compound & system & functional & remark & pseudocubic lattice parameter, shortest axis [Å] & intermediate edge length of the pseudocubic cell [Å] & maximum pseudocubic lattice parameter [Å] \\
\hline
Sn-doped t-ZrO$_{2}$ (P42/nmc, 18.8% Sn on cation sites) & zero external stress, random alloy modelled by one Zr$_{26}$Sn$_{6}$O$_{64}$ SQS & r2SCAN & not checked against measurements & 5.098 & 5.100 & 5.288 \\
Pca2₁ Hf$_{0.5}$Zr$_{0.5}$O$_{2}$ with 6.25% La on cation sites, compensated by vacancies on 1.56% of O sites & ε$_{xx}$ = ε$_{yy}$ = +2% referred to the polar phase's (111) plane, this phase's own lowest-energy orientation, one SQS realization, Hf$_{15}$Zr$_{15}$La$_{2}$O$_{63}$ & r2SCAN & not checked against measurements & 5.123 & 5.155 & 5.342 \\
P21/c monoclinic phase of Hf$_{0.5}$Zr$_{0.5}$O$_{2}$ with Ti dopants occupying 37.5% of cation sites & zero external stress, random alloy modelled by one Ti$_{12}$Hf$_{10}$Zr$_{10}$O$_{64}$ SQS & LDA & not checked against measurements & 4.946 & 5.045 & 5.147 \\
Pca2₁ HfO$_{2}$ with 3.12% Mg on cation sites, compensated by vacancies on 1.56% of O sites & ε$_{xx}$ = ε$_{yy}$ = +3% referred to the polar phase's (111) plane, this phase's own lowest-energy orientation, one SQS realization, Hf$_{31}$MgO$_{63}$ & LDA & not checked against measurements & 5.042 & 5.048 & 5.236 \\
Ca/Mo co-doped tetragonal HfO$_{2}$ (P42/nmc) with 6.25% Ca and 6.25% Mo on the cation sites & zero external stress, random alloy modelled by one Hf$_{28}$Ca$_{2}$Mo$_{2}$O$_{64}$ SQS & LDA & not checked against measurements; the tetragonal cell is distorted, and is tetragonal only on average & 5.030 & 5.052 & 5.106 \\
antipolar orthorhombic (Pbca) Hf0.5Zr0.5O2 with Sc on 6.25% of the cation sites and compensating vacancies on 1.56% of the O sites & stress-free, one quasi-random Hf15Zr15Sc2O63 cell & LDA & not checked against measurements & 4.968 & 5.027 & 5.185 \\
tetragonal (P42/nmc) Hf$_{0.5}$Zr$_{0.5}$O$_{2}$:Ca with Ca at a cation-site fraction of 6.25% and compensating V_O at an O-site fraction of 3.12% & ε$_{xx}$ = ε$_{yy}$ = 0% referred to the polar phase's (111) plane, this phase's own lowest-energy orientation, one SQS realization, Hf$_{15}$Zr$_{15}$Ca$_{2}$O$_{62}$ & r2SCAN+rVV10 & not checked against measurements; the tetragonal cell is distorted, and is tetragonal only on average & 5.093 & 5.104 & 5.180 \\
P42/nmc tetragonal modification of Hf$_{0.75}$Zr$_{0.25}$O$_{2}$ & zero external stress, random alloy modelled by one Hf$_{24}$Zr$_{8}$O$_{64}$ SQS & LDA & - & 5.010 & 5.010 & 5.104 \\
tetragonal (P42/nmc) HfO$_{2}$:La with La at a cation-site fraction of 12.5% and compensating V_O at an O-site fraction of 3.12% & ε$_{xx}$ = ε$_{yy}$ = +2% referred to the polar phase's (111) plane, this phase's own lowest-energy orientation, one SQS realization, Hf$_{28}$La$_{4}$O$_{62}$ & r2SCAN & not checked against measurements; the tetragonal cell is distorted, and is tetragonal only on average & 5.180 & 5.180 & 5.246 \\
t-ZrO$_{2}$ (space group P42/nmc) co-doped with 6.25% Gd and 3.12% Ti on cation sites plus 1.56% compensating V_O per O site & zero external stress, random alloy modelled by one Zr$_{29}$Gd$_{2}$TiO$_{63}$ SQS & HSE06 & not checked against measurements & 5.099 & 5.099 & 5.179 \\
tetragonal (P42/nmc) ZrO2 with uncompensated vacancies on 1.56% of the O sites & stress-free, Zr32O63 cell & HSE06 & not checked against measurements & 5.072 & 5.072 & 5.195 \\
antipolar orthorhombic (Pbca) HfO2 with Ce on 12.5% of the cation sites, with the dopants filling adjacent cation planes in turn, normal to the polar phase's c axis & unstrained Hf$_{28}$Ce$_{4}$O$_{64}$ supercell & LDA & - & 5.013 & 5.056 & 5.209 \\
Pca2₁ Hf$_{0.5}$Zr$_{0.5}$O$_{2}$ with 6.25% Y on cation sites, compensated by vacancies on 1.56% of O sites & ε$_{xx}$ = ε$_{yy}$ = 0% referred to the polar phase's (111) plane, this phase's own lowest-energy orientation, one SQS realization, Hf$_{15}$Zr$_{15}$Y$_{2}$O$_{63}$ & PBEsol & not checked against measurements & 5.052 & 5.091 & 5.247 \\
polar orthorhombic (Pca21) ZrO2 with Si on 6.25% of the cation sites & clamped to the polar phase's (001) plane at +2% biaxial strain, in its own lowest orientation, one quasi-random Zr30Si2O64 cell & LDA & not checked against measurements; the best-oriented polar phase is strongly distorted & 4.936 & 5.104 & 5.342 \\
antipolar ZrO$_{2}$ (orthorhombic, Pbca, No. 61) with site occupancies of 6.25% Y (cation) and 3.12% F (anion) & zero external stress, random alloy modelled by one Zr$_{30}$Y$_{2}$O$_{62}$F$_{2}$ SQS & r2SCAN+rVV10 & not checked against measurements & 5.049 & 5.108 & 5.275 \\
Ge-doped t-Hf$_{0.5}$Zr$_{0.5}$O$_{2}$ (P42/nmc, 6.25% Ge on cation sites) & ε$_{xx}$ = ε$_{yy}$ = -2% referred to the polar phase's (111) plane, this phase's own lowest-energy orientation, one SQS realization, Hf$_{15}$Zr$_{15}$Ge$_{2}$O$_{64}$ & PBEsol & not checked against measurements; the tetragonal cell is distorted, and is tetragonal only on average & 5.049 & 5.055 & 5.200 \\
antipolar Pbca-Hf$_{0.5}$Zr$_{0.5}$O$_{2}$ with 6.25% of the host cations replaced by titanium & ε$_{xx}$ = ε$_{yy}$ = +1% referred to the polar phase's (111) plane, this phase's own lowest-energy orientation, one SQS realization, Hf$_{15}$Zr$_{15}$Ti$_{2}$O$_{64}$ & LDA & not checked against measurements & 4.978 & 5.020 & 5.202 \\
tetragonal (P42/nmc) Hf0.5Zr0.5O2 with Si on 6.25% of the cation sites & clamped to the polar phase's (001) plane at 0% biaxial strain, in its own lowest orientation, one quasi-random Hf15Zr15Si2O64 cell & LDA & not checked against measurements; the tetragonal cell is distorted, and is tetragonal only on average & 4.979 & 4.998 & 5.227 \\
antipolar orthorhombic (Pbca) ZrO2 with La on 12.5% of the cation sites and compensating vacancies on 3.12% of the O sites, with the dopants filling adjacent cation planes in turn, normal to the polar phase's b axis & unstrained Zr$_{28}$La$_{4}$O$_{62}$ supercell & LDA & not checked against measurements & 5.075 & 5.109 & 5.238 \\
antipolar orthorhombic (Pbca) ZrO2 with Y on 12.5% of the cation sites, Ce on 6.25% of the cation sites and compensating vacancies on 3.12% of the O sites & stress-free, one quasi-random Zr26Y4Ce2O62 cell & PBEsol & the antipolar phase is strongly distorted & 5.107 & 5.156 & 5.234 \\
antipolar o-Hf$_{0.5}$Zr$_{0.5}$O$_{2}$ (Pbca) with 6.25% La cation substitution compensated by 1.56% vacancies on the O sublattice & zero external stress, random alloy modelled by one Hf$_{15}$Zr$_{15}$La$_{2}$O$_{63}$ SQS & LDA & not checked against measurements & 4.996 & 5.060 & 5.220 \\
antipolar orthorhombic (Pbca) Hf0.5Zr0.5O2 with Ca on 3.12% of the cation sites and compensating vacancies on 1.56% of the O sites & clamped to the polar phase's (001) plane at 0% biaxial strain, in its own lowest orientation, one quasi-random Zr16Hf15CaO63 cell & r2SCAN & not checked against measurements & 5.056 & 5.090 & 5.269 \\
tetragonal P42/nmc phase of HfO$_{2}$ with 12.5% of its cations replaced by Y, one adjacent cation plane after another along the c axis of the polar phase, and 3.12% of its O atoms removed for charge neutrality & unstrained Hf$_{28}$Y$_{4}$O$_{62}$ supercell & r2SCAN+rVV10 & not checked against measurements; the tetragonal cell is distorted, and is tetragonal only on average & 5.102 & 5.113 & 5.138 \\
tetragonal (P42/nmc) HfO$_{2}$:Al with Al at a cation-site fraction of 6.25% and compensating V_O at an O-site fraction of 1.56% & ε$_{xx}$ = ε$_{yy}$ = -3% referred to the polar phase's (001) plane, this phase's own lowest-energy orientation, one SQS realization, Hf$_{30}$Al$_{2}$O$_{63}$ & LDA & not checked against measurements; the tetragonal cell is distorted, and is tetragonal only on average & 4.810 & 5.012 & 5.178 \\